Calculated properties

Compound	Symmetry	System	Theory	Remark	Result
ordered Cd0.2Hg0.2Zn0.6S0.6Te0.4	Cm	-	DFT (PBEsol)	-	formation energy -0.49 eV per atom
ordered Cs0.5Rb0.5NaCdO2	Cm	-	DFT (r2SCAN)	-	volume 19.0 Å³ per atom
LaCuPt2Zn2	Cccm	-	hybrid DFT (HSE06)	-	density of states within about 0.4 eV of the Fermi level 0.348 states/eV per atom; highest zone-centre vibration of the computed cell 258.7 cm⁻¹
TaPtGa	F-43m	-2% uniaxial deformation along [110]	PBEsol on HSE06 bands + spin-orbit coupling	-	hole mobility at 300 K (mean over directions) 372.0 cm²/(V s); hole mobility at 300 K (along the stress) 432.7 cm²/(V s); hole mobility at 300 K (across the stress, on average) 341.7 cm²/(V s)
Gd3GaO6	R3	-	PBEsol+U	doubtful: it includes the strain energy of another functional's geometry	energy of mixing from Ga2O3 and Gd2O3 in the R-3c structure 61.60 meV/atom
barium triselenide	C2/m	-	PET-OMat-S+D3(BJ) (machine-learned potential)	-	bulk modulus 40 GPa
Hf3MoZr2C2N4	Amm2	-	PET-OMat-S (machine-learned potential)	-	shear modulus (Hill average) 150.9 GPa; Young's modulus (Hill average) 376.3 GPa; highest zone-centre vibration of the computed cell 631.8 cm⁻¹; Poisson's ratio (Hill average) 0.247; longitudinal speed of sound in a polycrystal 6.565 km/s; transverse speed of sound in a polycrystal 3.808 km/s
Ta5Ru	C2/m	-	DFT-LDA	-	density of states within about 0.2 eV of the Fermi level 0.684 states/eV per atom
Y4Au3Li	P4/mmm	-	DFT (PBEsol)	-	lattice constant a 3.596 Å; lattice constant c 14.20 Å; density 8.626 g/cm³; mean distance to the nearest neighbour 3.051 Å
RhCo5	P4/mmm	-	DFT (r2SCAN)	-	density 9.588 g/cm³; mean distance to the nearest neighbour 2.487 Å; lattice constant a 2.565 Å; lattice constant c 10.47 Å; mean distance from the Co site to its 12 nearest neighbours 2.521 Å
CsLuS2O8	P-3m1	-	r2SCAN+D3(BJ)-ATM	without LO-TO splitting	highest zone-center phonon 1293 cm⁻¹
Al4AsSb3	Amm2	-	DFT-LDA	-	calculated band gap 0.38 eV
ordered Mg0.5Zn0.5Se	R-3m	(0001) in-plane biaxial strain of +2%	DFT (PBEsol)	-	volume 19.8 Å³ per atom
Sn7C	Pm	-	HSE12s	-	volume 29.3 Å³ per atom
ZrIr2Zn	P4/mmm	(110) in-plane biaxial strain of -0.75%	hybrid DFT (HSE06)	without LO-TO splitting	highest zone-center phonon 228 cm⁻¹
GaBNAs	Pmc21	on the lattice of GaBNP	DFT-LDA	-	calculated band gap 0.00 eV
beta-HfMo2O8	C2/c	+2% biaxial strain in the (001) plane, other dimensions held	PET-MAD-S 1.6 (machine-learned potential)	-	lowest optical phonon at the zone centre (negative if imaginary) 71.46 cm⁻¹
ZrSn2S2Se4	C2/m	at 1 GPa	r2SCAN+rVV10+SOC	-	calculated band gap 0.37 eV
Ag2GeSe2Te	Imm2	-	PET-OMAD-S (machine-learned potential)	-	lowest optical phonon at the zone centre (negative if imaginary) 26.37 cm⁻¹
GaAlAs2	P3m1	+0.5% biaxial strain in the (0001) plane	r2SCAN0	-	calculated band gap 2.40 eV
ordered Hf0.25Zr0.5Ti0.25N	Pmm2	-	vdW-DF2	doubtful: it includes the strain energy of another functional's geometry	formation energy -1.83 eV per atom
ordered Hg0.25Zn0.75S	Cm	at 1 GPa	DFT (PBEsol)	-	calculated smallest direct gap 1.173 eV
AgTlGeCl6	P312	-	DFT (r2SCAN)	-	formation energy -0.92 eV per atom
K3Ca2F7	I4/mmm	-	DFT (r2SCAN)	-	density 2.560 g/cm³; mean distance to the nearest neighbour 2.331 Å; lattice constant a 4.401 Å; lattice constant c 22.13 Å; mean distance from the Ca site to its 6 nearest neighbours 2.206 Å